First-principles data

rhombohedral ScCdInO₄(11-20) [R3m], 7.0 Å thick layer
functional: DFT-LDA
remark: doubtful: it includes the strain energy of another functional's geometry
specific surface energy: 1.20 J/m2